First-principles data

At the r²SCAN level, Al2 Au5 Ca2 [P4/mmm, no. 123] (+0.5% biaxial strain in the (100) plane) shows an E_strain of 0.415 meV atom⁻¹ and an average in-plane stress (tensile positive) of 0.558 GPa.
According to rSCAN, N3 Nb1 V1 Zr1 [Imm2, no. 44] (-2.4% biaxial strain in the (001) plane, other dimensions held) has a density of electronic states g(E) within roughly 0.2 eV on either side of the Fermi level of 0.391 states/eV per atom, a spin polarization ratio near the Fermi energy of 21.48 % and a highest spin magnetic moment among all atomic sites of 1.646 μ_B.
According to optB86b-vdW, As1 Au1 C2 Ta4 [P-6m2, no. 187] (remark: doubtful: it includes the strain energy of another functional's geometry) has an enthalpy of formation of -0.55 eV atom⁻¹.
At the GLLB-SC level, ordered Al0.5Ga0.5Te [Cm, no. 8] (+3% biaxial strain in the (001) plane) shows a hole effective mass m_h* harmonically averaged over directions of 0.346 m₀.
According to HSE, Li4 S6 Si1 Sn1 [P1, no. 1] has an a of 6.485 Å, a cell length b of 6.679 Å, a c-axis length of 6.835 Å, a mass density of 2.444 g/cm^3, an average nearest-neighbour interatomic distance of 2.260 Å and a shortest S nearest-neighbour distance of 2.075 Å.
According to GGA-PBEsol, Bi1 In1 Sn1 [Cm, no. 8] has an enthalpy of formation of 0.06 eV atom⁻¹.
According to r²SCAN, Ge2 Ru1 Zr2 [P4/mbm, no. 127] (+1% uniaxial strain along [110]) has a mean strain normal to the load axis of -0.262 %.
According to TM, calcium squarate (CaC4O4) [I41/amd, no. 141] (+0.8% uniaxial strain along [100]) (remark: doubtful) has a hole effective mass m_h* harmonically averaged over directions of 3.159 m₀.
At the GGA-PBEsol level, AuPbBi [P3m1] shows a density of electronic states g(E) within roughly 0.2 eV on either side of the Fermi level of 0.458 states/eV per atom and an average Fermi velocity of 9.482 10⁵ m/s.
At the r²SCAN level, Bi2 Hf5 N3 [R-3m, no. 166] shows an enthalpy of formation of -1.08 eV atom⁻¹.
At the r²SCAN level, Al1 As3 Ga2 [Cm, no. 8] shows a theoretical bandgap of 1.24 eV.
According to LDA, hcp elemental gallium has a density of electronic states g(E) within roughly 0.2 eV on either side of the Fermi level of 0.385 states/eV per atom and an average Fermi velocity of 15.75 10⁵ m/s.
According to r²SCAN, K2SnCl4I2 [I4/mmm] (on the lattice of Rb2SnCl4I2) has a median optical transition energy E_med of 8.091 eV.
According to PET-OMAD-S (machine-learned potential), As1 In6 N5 [P31m, no. 157] (-1.6% uniaxial strain along [11-20]) has an E_strain of 1.780 meV atom⁻¹ and a longitudinal stress in uniaxial tension (+) or compression (−) of -2.019 GPa.
At the SCAN+rVV10 level, Cr1 In1 [P4/nmm, no. 129] (remark: not the ground state; doubtful) shows a density of electronic states g(E) within roughly 0.2 eV on either side of the Fermi level of 0.875 states/eV per atom and an average Fermi velocity of 3.855 10⁵ m/s.
According to HSE, MgO [Pm-3m] (at 4 GPa) has an a of 2.598 Å, a mass density of 3.815 g/cm^3, an average nearest-neighbour interatomic distance of 2.250 Å, a shortest Mg nearest-neighbour distance of 2.250 Å, a maximum first-shell Mg–neighbour separation r_max of 2.250 Å and a ΔV/V_0 of -2.364 %. Experimentally, MgO (periclase, cubic, Fm-3m) at ambient pressure has a density of 3.6 g/cm³.